Computed values

Crystal; Space group; System; Functional; Remark; Result; experiment
orthorhombic ordered Hf0.5Zr0.5O2; Cmmm, #65; (010) surface plane, 13.8 Å thin film; PBE; -; surface energy per unit area 0.8 J m⁻²; -
Br3 Cl1 F2 V2; -; sheet; HSE03; doubtful: it includes the strain energy of another functional's geometry; ΔE_mix vs. isostructural 2D V2Cl3Br3 and 2D V2F3Br3 -22.55 meV per atom; -
orthorhombic Mo1 Se6 Te2 W3; Pmm2, #25; I_Te, site fraction 1/4; PBE+D3(BJ); -; "unit cell dimension a 3.328 Å; lattice parameter b 13.11 Å; c lattice constant 5.755 Å; change in cell volume per atom -0.426 %"; -
trigonal ordered Sn0.375Ge0.625; P3m1, #156; Tl_Sn (site 1 of 3), site fraction 1/12; PET-OMAD-S+D3(BJ) (machine-learned potential); -; substitution energy E_sub 0.9 eV; -
monoclinic ordered GaTe0.25Se0.75; P2/m, #10; sheet, 1 ML; r2SCAN+D3(BJ); -; calculated minimum vertical band gap 2.096 eV; -
tetragonal B1 In1 P2; P-4m2, #115; Ge_In, site fraction 1/8; PBE+D3; -; calculated energy separation between the highest filled and lowest empty states 0.000 eV; -
elpasolite cesium silver indium chloride; -; Se_Cl, with 16.7% selenium; PBE; doubtful; change in cell volume per atom 3.684 %; -
Ga3Al2Sb5; Cm; Pb substituting for Al (site 2 of 2), 1 in 6; SevenNet-l3i5 (machine-learned potential); -; substitution energy E_sub 0.6 eV; -
Sn3CGe2; P3m1; (11-20) surface, 6.1 Å film; PBEsol; -; surface energy per unit area 0.4 J m⁻²; -
L10 NiCu; -; -; PBEsol; -; Fermi-surface average of v_F 2.943 10⁵ m/s; -
LuScAlN3; Imm2; -; r²SCAN; -; volume per atom 11 Å³/atom; -
rhombohedral ordered Mg0.5Zn0.5Se; R3m, #160; (11-20) surface plane, 16.6 Å thin film; LDA; -; ionization potential (IP) 6.0 eV; -
Zr2CSi; Pmc21; (010) surface, 15.1 Å film; PBEsol; -; work function Φ 3.9 eV; -
orthorhombic Al4 Ta1 Ti1; Amm2, #38; -; MACE-MPA-0 (machine-learned potential); -; "Hill shear modulus 77.42 GPa; Hill-averaged Young's modulus 197.1 GPa"; -
rock salt magnesium selenide; -; (001) surface plane, 5.4 Å thin film; r²SCAN; -; calculated bandgap energy 3.1 eV; bulk MgSe (zinc blende, F-43m): band gap 4.05 eV (300 K)
Co2Cu; P2/m; -; MACE-MPA-0 (machine-learned potential); -; volume per atom 11 Å³/atom; -